{"formula": "c-silicon", "case": "Co substitutional (Co_Si), charge -1, spin 1, about Cs symmetry, nucleus: Si with 4 Si at 2.34 to 2.36 Å, 3.9 Å from the atom with the most spin", "xc": "HSE", "Voronoi atomic spin population ρ [electrons]": 0.015, "l = 0 projected spin population in the atom's PAW sphere [electrons]": 0.002, "integrated p spin density inside the atomic PAW sphere [electrons]": 0.006}
{"formula": "4H-SiC", "sg": "P63mc", "case": "Fe on Si's site, 4H polytype, charge -2, spin 2, on the hexagonal site of Si, about Cs symmetry, nucleus: Si with 4 C at 1.82 to 1.91 Å, 3.07 Å from the atom with the most spin, mean of 3 alike", "xc": "r2SCAN on HSE06 geometries", "remark": "sensitive to the k-mesh", "Voronoi atomic spin population ρ [electrons]": 0.024}